First-principles data

ordered PbS0.5Se0.25Te0.25 (R3m), R3m order with 20% unlike pairs | HSE (remark: doubtful: it includes the strain energy of another functional's geometry) | energy relative to the R-3m ordering with 40% unlike pairs -1.023 meV atom⁻¹
ordered Ca2AsCl0.5I0.5 (R-3m), R-3m order with 20% unlike pairs | MACE-MPA-0 (machine-learned potential) | energy relative to the R-3m ordering with 40% unlike pairs 169.5 meV atom⁻¹